DFT results

formula; case; functional; remark; result
amorphous indium gallium oxide with an atomic In:Ga ratio of 1:2; "In atom (bonded to 6 O; 3.36 Å from the defect) at interstitial H (charge +1; as a hydroxyl; nearest metals Ga at 2.4 Å, Ga at 2.4 Å, Ga at 3.0 Å, Ga at 3.1 Å and In at 3.4 Å)"; HSE06 on r2SCAN geometries; "such values missed their lab check, which had only other elements; a learned potential made the glass"; ¹¹⁵In C_Q 201 MHz
amorphous indium zinc oxide with an atomic In:Zn ratio of 5:1; In atom (bonded to 6 O at 2.13 to 2.43 Å), defect-free, quenched sample 7; r2SCAN with semicore states; "such values missed their lab check, which had only other elements; a learned potential made the glass"; ¹¹⁵In C_Q 208 MHz
amorphous indium gallium oxide with an atomic In:Ga ratio of 1:1; "In atom (with a share of the trapped electrons; neighbours O at 2.07, 2.18, 2.28 and 2.38 Å; nearest metal Ga at 2.72 Å; 1.48 Å from the defect) at an O vacancy holding one H (charge -1; as H on metal; the missing O was bonded to 1 In and 3 Ga; nearest metals In at 1.5 Å, Ga at 1.7 Å, Ga at 2.1 Å, Ga at 2.7 Å and Ga at 3.0 Å)"; LAK on r2SCAN geometries; "such values missed their lab check, which had only other elements; a learned potential made the glass; metals trap two of the electrons, and in HSE06 such forms are almost never as stable as charge +1; includes a lasting rearrangement of the glass"; "¹¹⁵In C_Q -417 MHz; EFG tensor asymmetry 0.67"
amorphous In-Ga oxide (In:Ga = 2:1); In atom (bonded to 7 O at 2.17 to 2.39 Å), defect-free, quenched sample 5; LAK on r2SCAN geometries; "such values missed their lab check, which had only other elements; a learned potential made the glass"; ¹¹⁵In C_Q 136 MHz
amorphous mixed oxide of indium, gallium and zinc in the atomic proportions 2:1:1; "In atom (bonded to 5 O; 3.55 Å from the defect) at an O vacancy with one H 3.4 Å away (charge -1; as H on metal; the missing O was bonded to 3 In and 1 Zn; the metals nearest to the vacant site are Ga at 1.6 Å, In at 1.7 Å, In at 2.4 Å, Zn at 3.0 Å and In at 3.6 Å)"; HSE06 on r2SCAN geometries; "such values missed their lab check, which had only other elements; a learned potential made the glass; metals trap two of the electrons, and in HSE06 such forms are almost never as stable as charge +1"; ¹¹⁵In C_Q -143 MHz
amorphous mixed oxide of indium, gallium and zinc in the atomic proportions 2:1:3; "In atom (bonded to 6 O; 3.73 Å from the defect) at interstitial H (charge +1; as a hydroxyl; nearest metals Ga at 2.4 Å, In at 2.5 Å, Zn at 2.6 Å, Zn at 2.7 Å and In at 3.2 Å)"; LAK on r2SCAN geometries; "such values missed their lab check, which had only other elements; a learned potential made the glass; includes a lasting rearrangement of the glass"; ¹¹⁵In C_Q 112 MHz
amorphous indium zinc oxide with an atomic In:Zn ratio of 2:1; In atom (bonded to 5 O at 2.04 to 2.21 Å), defect-free, quenched sample 3; LAK on r2SCAN geometries; "such values missed their lab check, which had only other elements; a learned potential made the glass"; ¹¹⁵In C_Q 356 MHz
amorphous In-Ga-Zn oxide (In:Ga:Zn = 4:1:1); "In atom (bonded to 4 O and 1 H; to 5 O without the defect; 2.12 Å from the defect) at an O vacancy holding two H (charge +2; as one H on metal and a hydroxyl; the missing O was bonded to 3 In; nearest metals In at 2.1 Å, In at 2.1 Å, In at 2.2 Å, In at 3.0 Å and In at 3.5 Å)"; LAK on r2SCAN geometries; "such values missed their lab check, which had only other elements; a learned potential made the glass; the structure isn't a minimum in HSE06"; ¹¹⁵In C_Q -235 MHz